Computed values

1. In₈Ga in I4/mmm, #139: DFT-LDA (remark: doubtful) density of states within about 0.4 eV of the Fermi level 0.405 states/eV per atom
2. Co4NiCu3 in R-3m, Fe substituting for Co (next to 6 Co and 6 Cu), 1 in 16: BLYP density of states within about 0.4 eV of the Fermi level 1.081 states/eV per atom, spin polarisation near the Fermi level -63.89 %, net spin moment of the cell 26.77 μB, largest spin moment on one atom 2.533 μB